Calculated properties

We ran rev-vdW-DF2 on CHC(CF3)O adsorbed on the Ir(111) surface and found that its shortest C-Ir distance (adsorbate C, surface Ir) is 2.13 Å, its shortest O-Ir distance (adsorbate O, surface Ir) is 2.08 Å, its intra-adsorbate C–H bond length is 1.10 Å, its longest C–C bond in the adsorbed species is 1.54 Å, its intra-adsorbate C–O bond length is 1.26 Å and its max. C-F bond length (adsorbate) is 1.35 Å.